SnV2O6 (space group P-31m), (0001) surface | r2SCAN | surface energy: 0.60 J/m²
Tl2LaBr5 (space group Pnma, No. 62) | derived from G₀W₀@HSE06 | widening of HSE06's gap by G0W0: 1.31 eV
Na2SiTe4 (space group P21/c) | HSEsol | net magnetic moment: 0.00 μB per atom
CaMn16O32 (space group Pm) | r²SCAN+U | volume: 11.1 Å³ per atom
NaYCl4 (space group P-1, No. 2) | r²SCAN+rVV10 | net magnetic moment: 0.00 μB per atom
CuNb2S4 (space group P3m1, No. 156) | r²SCAN+rVV10 | net magnetic moment: 0.02 μB per atom
double perovskite Ba2ZnMoO6 | r2SCAN | shear modulus: 64 GPa | Young's modulus: 166 GPa
Zr2Mn12GaSn11 (space group P-6m2, No. 187) | r2SCAN | bulk modulus: 73 GPa
Tl4SeI2 (space group Pbam, No. 55) | derived from DFT (r²SCAN) | band gap of the r2SCAN run from which G0W0 starts: 1.12 eV
Sr3AsP2 (space group P-62m, No. 189) | r²SCAN+rVV10 | net magnetic moment: 0.00 μB per atom
SrCaO2 (space group P4/mmm, No. 123) | HSE06 | calculated band gap: 4.94 eV
(100) Ca2As surface (space group I4/mmm, No. 139) | r2SCAN | work function: 2.73 eV
ErNiRu (space group Imma, No. 74) | r2SCAN | shear modulus: 53 GPa | Young's modulus: 144 GPa
TiWP2 (space group P-3m1, No. 164) | r2SCAN | bulk modulus: 189 GPa
PbGaO(BO3) (space group Pnma, No. 62) | r²SCANh | calculated least direct gap: 4.48 eV | density: 6.83 g/cm³ | energy above competing phases: -25 meV/atom
SrV8O20 (space group P1, No. 1) | r²SCAN+U (remark: the magnetic order is undecided) | largest atomic moment: 0.58 μB | magnetisation: 0.06 T | lead of parallel spins over the best other order: 0.0 meV per magnetic atom
Ti5Mn4In (space group P4/mmm, No. 123) | r2SCAN | density: 6.48 g/cm³ | cohesive energy: 4.02 eV/atom | states at Fermi level: 0.61 per eV per atom
KGe2N3 (space group Cmc21, No. 36) | r2SCAN | volume: 13.1 Å³ per atom
CrVS3 (space group P21/m, No. 11) | r2SCAN | volume: 17.4 Å³ per atom
HgZnSeS (space group R3m, No. 160) | r²SCAN+rVV10 | net magnetic moment: 0.00 μB per atom
BaSb2Se4 (space group P21/c, No. 14) | HSE06 | calculated band gap: 1.73 eV
Li2SrSiS4 (space group I-42m, No. 121) | r2SCAN | formation energy: -1.58 eV per atom
Zn2GeSiP4 (space group I-4, No. 82) | r²SCAN+rVV10 | formation energy: -0.34 eV per atom
Ni3Cu (space group I4/mmm), (110) surface | r2SCAN | surface energy: 2.35 J/m²